formula	system	method	remark	result
the reaction BH2N(C(CH3)(NCH3))(CH3)* → Me-amd* + BH2* on Ru(0001)	Me-amd: N,N'-dimethylacetamidinate	harmonic transition-state theory on rev-vdW-DF2	this method missed its lab check on barriers	log10 k_fwd (s⁻¹) at 200 °C 4.2; log10 k_fwd (s⁻¹) at 300 °C 6.0; log10 k_fwd (s⁻¹) at 400 °C 7.2; log10 of the backward rate constant in site⁻¹ s⁻¹ at 300 °C and unit coverages 9.3; log10 γ at 300 °C, γ = reaction probability per gas-surface collision 0.0
W(110) (clean surface)	reaction [C2H3N3]* + Mo(CO)6 → [C2H3N3]Mo(CO)5* + CO at a full inhibitor layer of 1,2,4-triazole (bound by triazole → C2H3N3*; 2.7 per nm²), in-plane cell area 1.48 nm², pressure of the gas 10 Pa	transition-state theory on r²SCAN+rVV10	not checked against measurements; with estimated vibrations	Ea for desorption of the gaseous product (Arrhenius, 250 °C) 1.85 eV; log10(ν_des / s⁻¹) of the gaseous product at 250 °C 18.0; base-10 logarithm of the product desorption rate constant in s⁻¹ at 250 °C 0.2; log10 of the reaction probability at 250 °C -1.8
gaseous PHF	name: fluorohydridophosphorus	binary-encounter-Bethe (BEB) theory on Hartree-Fock orbitals with an ωB97M-V threshold	not checked against measurements	Maxwellian EII rate coefficient at kT_e = 2 eV 1.5e-16 m³/s; Maxwellian EII rate coefficient at kT_e = 3 eV 1.1e-15 m³/s; Maxwellian EII rate coefficient at kT_e = 5 eV 6.4e-15 m³/s; Maxwellian EII rate coefficient at kT_e = 10 eV 3.2e-14 m³/s
breakup of surface-bound SiCl3OCH(CH3)2 into surface-bound SiCl2OCH(CH3)2 and Cl fragments on (021)-oriented, Si-terminated C49 TiSi2 (crystal axes chosen so that a < c < b)	-	RPBE//rev-vdW-DF2	not checked against measurements	ΔE_rxn (species adsorbed separately) -0.43 eV
non-crystalline In–Ga–Zn oxide with [In]:[Ga]:[Zn] = 1:3:2	O atom (bonded to 2 Ga and 1 Zn; 2.49 Å from the defect) at an O vacancy holding one H (charge -1; as H on metal; the missing O was bonded to 2 Ga and 1 Zn; nearest metals Zn at 1.2 Å, Ga at 1.8 Å, Ga at 2.2 Å, Zn at 3.1 Å and Zn at 3.6 Å)	LAK on r²SCAN geometries	such values missed their lab check; a learned potential made the glass; metals trap two of the electrons, and in HSE06 such forms are almost never as stable as charge +1; includes a lasting rearrangement of the glass	¹⁷O NMR quadrupolar coupling parameter C_Q 5.57 MHz
hydroxylated α-Al2O3(0001) with 15.3 bridging OH/nm²	reaction O-H* + SiH(NMe2)3 → O-SiH(NMe2)2* + HNMe2 (first ligand exchange), 1.37 nm² simulation cell	ωB97M-V//r²SCAN+rVV10	r2SCAN+rVV10 missed its lab check on barriers; a more strongly bound state lies off this path	transition-state energy relative to the adsorbed state 1.38 eV; overall activation energy, largest rise from any state to a later one, with desorption included 1.38 eV
low-density a-InGaZnO4 (ρ = 5.24 g/cm³)	In atom (bonded to 6 O at 2.05 to 2.50 Å), no defects, quench #8	r²SCAN with semicore states	such values missed their lab check, which had only other elements; a learned potential made the glass	nuclear quadrupole interaction constant C_Q(¹¹⁵In) 348 MHz
TiN(111), with a full layer of O in the places of the next N, after adsorbing 19.4 Cl per nm²	reaction HCl(g) → Cl(surface) + 1/2 H2(g), in-plane supercell area: 0.93 nm2	rev-vdW-DF2//r²SCAN+rVV10	not checked against measurements; a rebuilt layer, which a real surface needn't reach	mean energy of reaction for building up this coverage from zero -0.20 eV